{"compound": "CdTe", "system": "Te vacancy, charge 0, atom: Cd with 3 Te at 2.76 to 2.77 Å, 3.4 Å from the defect", "method": "HSE06 ΔSCF on r2SCAN geometries", "remark": "such values missed their lab check, which had only other elements", "Cd 3d core-level shift relative to the perfect crystal [eV]": 0.50}